First-principles data

When AgAuAl₂STe₃ in P1 is calculated with DFT (PBEsol), the average distance d_avg from Au to the 4 nearest atoms is 2.665 angstrom.
When Ba₂Y₂AgAuTe₆ in Amm2 is calculated with r2SCAN meta-GGA, the average distance d_avg from Au to the 4 nearest atoms is 2.793 angstrom.